Computed values

Compound & Symmetry & Theory & Heat of formation [eV per atom] \\
\hline
magnesium aluminum silicide (MgAlSi) & Pnma & r²SCAN & -0.02 \\
BiAg2TeI3 & Cm & r2SCAN+D4 & -0.31 \\
intermetallic NiIr & P63/mmc & r²SCAN & 0.04 \\
cesium tin phosphide (CsSnP) & P63mc & optB86b-vdW & -0.41 \\